According to HSE06-D3(BJ)//r2SCAN+rVV10 with a CCSD(T) cluster correction, the etch step (*O)3Si(CH3) + HF(g) + HF(g) → (*O)2SiF(CH3) + *OH + HF(g) (HF breaking the Si-O back bond, with a second HF as the proton's relay) on a-SiO$_{2}$ with a surface Si-CH$_{3}$ concentration of 4.1 × 10¹⁴ cm⁻² (Si site with initial Si-O bond lengths of 1.62, 1.64 and 1.67 Å and Si-C of 1.85 Å, cleavage of the 1.62 Å bond, 1.45 nm² surface cell) (remark: not checked against measurements; a better way to the gas may need less; may include the release of crowding strain; one patch of a glass that a learned potential made; one site of one small amorphous model) has a desorption energy of the gas-phase product of 0.32 eV.

At the DFT (r2SCAN) level, a Ga atom (bonded to 4 O at 1.83 to 1.85 Å) in amorphous InGaZnO4 of low density (5.53 g/cm³) (defect-free, quenched sample 3) (remark: such values missed their lab check; a learned potential made the glass) shows a gallium-71 quadrupolar coupling C_Q of -7.4 MHz and an asymmetry η$_{Q}$ of the quadrupole coupling tensor of 0.57.

At the HSE06 on r2SCAN+rVV10 geometries level, a free-standing (100) film of 6 cation layers cut from monoclinic (P21/c) HfO2 (with 1 × (O replaced by 2 F) on each face per 27 Å² cell) (remark: not checked against measurements; the k-mesh can miss a band edge) shows an electron affinity measured from the bulk E$_{C}$ to the mean of the two surface vacuum levels of 4.27 eV.